r²SCAN+rVV10 run on Th₂MgN₃I (P3̄m1, no. 164) finished: formation energy = -1.64 eV/atom
r²SCAN run on Nb2GaN (P63/mmc) finished: net magnetic moment = 0.00 μB/atom
r²SCAN+rVV10 run on NaMgVO4 (R-3) finished: formation energy = -2.68 eV/atom
HSE06 run on TaHfInO₆ (P312, no. 149) finished: calculated least direct gap = 5.07 eV, density = 8.79 g/cm³, energy above competing phases = 150 meV/atom
r²SCAN run on LiZnBO3 (P-6) finished: net magnetic moment = 0.00 μB/atom
HSE06 run on Cs3SbS4 (R3c) finished: calculated band gap = 3.43 eV
r²SCAN run on Lu2CoGa8 (P4/mmm) finished: formation energy = -0.46 eV/atom
r²SCAN run on CsCr5Te8 (C2/m) finished: largest atomic moment = 3.23 μB, magnetisation = 0.44 T, size of the spin polarisation at Fermi level = 98 %, lead of parallel spins over the best other order = 11 meV per magnetic atom
r²SCAN run on PaTlF₆ (R3̄m, no. 166) finished: calculated band gap = 3.41 eV
r²SCAN run on Ni₃K₂S₂ (R3̄m, no. 166) finished: density = 3.21 g/cm³, energy above competing phases = 147 meV/atom, cohesive energy = 3.67 eV/atom, states at Fermi level = 0.32 per eV per atom
r²SCAN+rVV10 run on AcBiOTe2 (R-3m) finished: volume = 30.0 Å³/atom
r²SCAN run on Li4Ni3Cu9 (R32) finished: density = 7.06 g/cm³, energy above competing phases = 23 meV/atom, cohesive energy = 3.44 eV/atom, states at Fermi level = 0.31 per eV per atom
r²SCAN+U fit to orders, Monte Carlo run on FeVO3 (R-3), transition: Curie finished: Curie temperature by the fit to orders = 545 K; vs lab value: FeVO3 (phase not stated): Curie temperature 445 K (approximate; small spontaneous net moment vanishes, vibrating coil magnetometer)
r²SCAN+U+rVV10 run on V2Br5Cl (P1) finished: calculated band gap = 1.31 eV
r²SCAN+rVV10 run on IrNiPS₃ (Pmn2₁, no. 31) finished: largest atomic moment = 1.31 μB, magnetisation = 0.00 T, lead of parallel spins over the best other order = -40.9 meV per magnetic atom
PBE run on OsTh₂Te (R3̄m, no. 166) finished: volume = 29.3 Å³/atom
r²SCAN run on rubidium periodate (RbIO₄) (I4₁/a, no. 88) finished: density = 4.02 g/cm³, energy above competing phases = 93 meV/atom, cohesive energy = 2.98 eV/atom; vs lab value: density 3.918 g/cm³ (tetragonal, given as specific gravity)
r²SCAN run on Cs2ZnSiO4 (I-4) finished: electronic permittivity by r2SCAN = 3.13
r²SCAN+rVV10 run on AlPb₂SbO₆ (R3, no. 146) finished: shear modulus = 31 GPa, Young's modulus = 76 GPa
PBE run on CrAlLi₂S₄ (R3̄m, no. 166) finished: volume = 15.9 Å³/atom
r²SCAN+U run on MnFe2O4 (Imma) finished: formation energy = -1.68 eV/atom; vs lab value: MnFe2O4 (Fd-3m): formation enthalpy -1226.3 kJ/mol (298 K)
r²SCAN run on FeMnV₂ (Fm3̄m, no. 225) finished: density = 6.67 g/cm³, energy above competing phases = 15 meV/atom, cohesive energy = 4.46 eV/atom, states at Fermi level = 0.40 per eV per atom
r²SCAN run on VCrAlO₇ (P1̄, no. 2) finished: formation energy = -2.41 eV/atom
r²SCAN run on Fe₅LaO₁₂ (P3̄1m, no. 162) finished: formation energy = -1.72 eV/atom